Computed values

r2SCAN gives Al₃SrZn (I4mm) a partial DOS of Sr 4d states at E_F per eV and Sr atom of 0.32, a partial DOS of Zn 3d states at E_F per eV and Zn atom of 0.008 and a partial DOS of Al 3p states at E_F per eV and Al atom of 0.22.
r2SCAN gives CaGe₄LaPd₂ (Amm2) a partial DOS of Ca 3d states at E_F per eV and Ca atom of 0.24, a partial DOS of La 5d states at E_F per eV and La atom of 0.53, a partial DOS of La 4f states at E_F per eV and La atom of 0.087, a partial DOS of Pd 4d states at E_F per eV and Pd atom of 0.24, a partial DOS of Ge 4s states at E_F per eV and Ge atom of 0.057 and a partial DOS of Ge 4p states at E_F per eV and Ge atom of 0.33.
r2SCAN predicts that N₁₄O₂Pa₉ (P3̄) has a partial DOS of Pa 6d states at E_F per eV and Pa atom of 0.061, a partial DOS of Pa 5f states at E_F per eV and Pa atom of 0.30, a partial DOS of O 2p states at E_F per eV and O atom of 0.072 and a partial DOS of N 2p states at E_F per eV and N atom of 0.55.
r2SCAN predicts that Pt₆ScTa (P4/mmm) has a partial DOS of Sc 3d states at E_F per eV and Sc atom of 0.028, a partial DOS of Ta 5d states at E_F per eV and Ta atom of 0.34 and a partial DOS of Pt 5d states at E_F per eV and Pt atom of 0.040.
r2SCAN gives Al₃CrSc₃Si₂ (P6̄2m) a partial DOS of Sc 3d states at E_F per eV and Sc atom of 0.41, a partial DOS of Cr 3d states at E_F per eV and Cr atom of 0.66, a partial DOS of Al 3p states at E_F per eV and Al atom of 0.13 and a partial DOS of Si 3p states at E_F per eV and Si atom of 0.084.
r2SCAN+rVV10 gives BiTiV (I4/mmm) a partial DOS of Ti 3d states at E_F per eV and Ti atom of 1.01, a partial DOS of V 3d states at E_F per eV and V atom of 0.70, a partial DOS of Bi 6s states at E_F per eV and Bi atom of 0.026 and a partial DOS of Bi 6p states at E_F per eV and Bi atom of 0.29.
r2SCAN gives Nb₄RhS₈ (P6₃/mmc) a partial DOS of Rh 4d states at E_F per eV and Rh atom of 0.75, a partial DOS of Nb 4d states at E_F per eV and Nb atom of 0.57 and a partial DOS of S 3p states at E_F per eV and S atom of 0.13.
r2SCAN gives AlPd₂Sc₂ (Immm) a partial DOS of Sc 3d states at E_F per eV and Sc atom of 0.80, a partial DOS of Pd 4d states at E_F per eV and Pd atom of 0.19 and a partial DOS of Al 3p states at E_F per eV and Al atom of 0.69.
r2SCAN gives Mo₄N₃ (Imm2) a partial DOS of Mo 4d states at E_F per eV and Mo atom of 0.59 and a partial DOS of N 2p states at E_F per eV and N atom of 0.13.
r2SCAN predicts that GaSc₅ (Cm) has a partial DOS of Sc 3d states at E_F per eV and Sc atom of 0.57, a partial DOS of Ga 4s states at E_F per eV and Ga atom of 0.013 and a partial DOS of Ga 4p states at E_F per eV and Ga atom of 0.23.
r2SCAN gives Mg₃Sc₂Zr₃ (Amm2) a partial DOS of Sc 3d states at E_F per eV and Sc atom of 0.74 and a partial DOS of Zr 4d states at E_F per eV and Zr atom of 0.91.
r2SCAN gives InLaSc (P4/nmm) a partial DOS of La 5d states at E_F per eV and La atom of 0.48, a partial DOS of La 4f states at E_F per eV and La atom of 0.054, a partial DOS of Sc 3d states at E_F per eV and Sc atom of 0.40, a partial DOS of In 5s states at E_F per eV and In atom of 0.011 and a partial DOS of In 5p states at E_F per eV and In atom of 0.33.
r2SCAN gives Fe₁₀Si₂Y (Immm) a partial DOS of Y 4d states at E_F per eV and Y atom of 0.45, a partial DOS of Fe 3d states at E_F per eV and Fe atom of 0.57 and a partial DOS of Si 3p states at E_F per eV and Si atom of 0.29.
r2SCAN+rVV10 gives NiTaTe₂ (P2₁/c) a partial DOS of Ni 3d states at E_F per eV and Ni atom of 0.36, a partial DOS of Ta 5d states at E_F per eV and Ta atom of 0.82, a partial DOS of Te 5s states at E_F per eV and Te atom of 0.007 and a partial DOS of Te 5p states at E_F per eV and Te atom of 0.16.
r2SCAN predicts that Ho₅In₄Ni₂ (Pbam) has a partial DOS of Ho 5d states at E_F per eV and Ho atom of 0.75, a partial DOS of Ni 3d states at E_F per eV and Ni atom of 0.28, a partial DOS of In 5s states at E_F per eV and In atom of 0.031 and a partial DOS of In 5p states at E_F per eV and In atom of 0.37.
r2SCAN gives Cu₄Ge₃La₂Sn (P4̄m2) a partial DOS of Ge 4p states at E_F per eV and Ge atom of 0.40.
r2SCAN gives Al₂Zn₃ (R3̄m) a partial DOS of Zn 3d states at E_F per eV and Zn atom of 0.009 and a partial DOS of Al 3p states at E_F per eV and Al atom of 0.22.
r2SCAN predicts that Ag5Br5F2 (C2/m) has a partial DOS of Ag 4d states at E_F per eV and Ag atom of 0.34, a partial DOS of Br 4p states at E_F per eV and Br atom of 0.42 and a partial DOS of F 2p states at E_F per eV and F atom of 0.12.
r2SCAN predicts that Co₃CuNi₂S₈ (R3m) has a partial DOS of Cu 3d states at E_F per eV and Cu atom of 0.28, a partial DOS of Ni 3d states at E_F per eV and Ni atom of 0.79, a partial DOS of Co 3d states at E_F per eV and Co atom of 0.53 and a partial DOS of S 3p states at E_F per eV and S atom of 0.39.
r2SCAN gives InMgRh₄Zn₂ (P4/mmm) a partial DOS of Rh 4d states at E_F per eV and Rh atom of 0.55, a partial DOS of Zn 3d states at E_F per eV and Zn atom of 0.016, a partial DOS of In 5s states at E_F per eV and In atom of 0.045 and a partial DOS of In 5p states at E_F per eV and In atom of 0.21.
r2SCAN predicts that Zr2Ir3Pt3 (Pmmm) has a partial DOS of Zr 4d states at E_F per eV and Zr atom of 0.14, a partial DOS of Ir 5d states at E_F per eV and Ir atom of 0.73 and a partial DOS of Pt 5d states at E_F per eV and Pt atom of 0.45.
r2SCAN gives Ge₄Ru₄Sr₃ (I4̄3m) a partial DOS of Sr 4d states at E_F per eV and Sr atom of 0.21, a partial DOS of Ru 4d states at E_F per eV and Ru atom of 0.58, a partial DOS of Ge 4s states at E_F per eV and Ge atom of 0.033 and a partial DOS of Ge 4p states at E_F per eV and Ge atom of 0.18.
r2SCAN predicts that AuBaInPt (R3m) has a partial DOS of Ba 5d states at E_F per eV and Ba atom of 0.38, a partial DOS of Pt 5d states at E_F per eV and Pt atom of 0.23, a partial DOS of Au 5d states at E_F per eV and Au atom of 0.069, a partial DOS of In 5s states at E_F per eV and In atom of 0.057 and a partial DOS of In 5p states at E_F per eV and In atom of 0.79.
r2SCAN gives CoCrZr (Amm2) a partial DOS of Zr 4d states at E_F per eV and Zr atom of 0.70, a partial DOS of Cr 3d states at E_F per eV and Cr atom of 0.73 and a partial DOS of Co 3d states at E_F per eV and Co atom of 0.70.
r2SCAN gives MgSc2Nb3N6 (C2/m) a partial DOS of Sc 3d states at E_F per eV and Sc atom of 0.15, a partial DOS of Nb 4d states at E_F per eV and Nb atom of 0.71 and a partial DOS of N 2p states at E_F per eV and N atom of 0.095.
r2SCAN+rVV10 predicts that Ba₂Bi₄Mg₂Sc (C2/m) has a partial DOS of Ba 5d states at E_F per eV and Ba atom of 0.072, a partial DOS of Sc 3d states at E_F per eV and Sc atom of 0.29, a partial DOS of Bi 6s states at E_F per eV and Bi atom of 0.005 and a partial DOS of Bi 6p states at E_F per eV and Bi atom of 0.23.
r2SCAN gives Ag₄SeTe₂ (C2/m) a partial DOS of Ag 4d states at E_F per eV and Ag atom of 0.039, a partial DOS of Te 5s states at E_F per eV and Te atom of 0.013, a partial DOS of Te 5p states at E_F per eV and Te atom of 0.31 and a partial DOS of Se 4p states at E_F per eV and Se atom of 0.15.
r2SCAN gives Ca₂Ga₃Pt₄Ta (P4̄m2) a partial DOS of Ca 3d states at E_F per eV and Ca atom of 0.31, a partial DOS of Ta 5d states at E_F per eV and Ta atom of 1.48, a partial DOS of Pt 5d states at E_F per eV and Pt atom of 0.24, a partial DOS of Ga 4s states at E_F per eV and Ga atom of 0.046 and a partial DOS of Ga 4p states at E_F per eV and Ga atom of 0.43.
r2SCAN predicts that FeNi₅ (Amm2) has a partial DOS of Fe 3d states at E_F per eV and Fe atom of 0.42 and a partial DOS of Ni 3d states at E_F per eV and Ni atom of 1.07.
r2SCAN gives Ba₂GePd₆Zn (C2/m) a partial DOS of Ba 5d states at E_F per eV and Ba atom of 0.18, a partial DOS of Pd 4d states at E_F per eV and Pd atom of 0.14, a partial DOS of Zn 3d states at E_F per eV and Zn atom of 0.007, a partial DOS of Ge 4s states at E_F per eV and Ge atom of 0.025 and a partial DOS of Ge 4p states at E_F per eV and Ge atom of 0.62.
r2SCAN predicts that Mg₄Pt₃Rh (P4/mmm) has a partial DOS of Rh 4d states at E_F per eV and Rh atom of 0.32 and a partial DOS of Pt 5d states at E_F per eV and Pt atom of 0.25.
r2SCAN predicts that CoIrLaP₂ (I4̄m2) has a partial DOS of La 5d states at E_F per eV and La atom of 0.59, a partial DOS of La 4f states at E_F per eV and La atom of 0.099, a partial DOS of Co 3d states at E_F per eV and Co atom of 0.76, a partial DOS of Ir 5d states at E_F per eV and Ir atom of 0.50 and a partial DOS of P 3p states at E_F per eV and P atom of 0.30.